Calculated properties

compound  case  method  remark  theoretical intrinsic coercivity from the steepest slope of the polarization-reversal path, forward [MV/cm]  intrinsic coercive field for backward switching, from the steepest slope of the energy path [MV/cm]
polar orthorhombic (Pca21) Hf0.5Zr0.5O2 with Ba on 6.25% of the cation sites and compensating vacancies on 3.12% of the O sites  stress-free, one quasi-random Hf15Zr15Ba2O62 cell, uniform polarization reversal with oxygen crossing the cation planes, through Pbcm  r2SCAN meta-GGA  the same calculation in r2SCAN+rVV10 missed its lab check; real films switch at far lower fields  16.6  17.1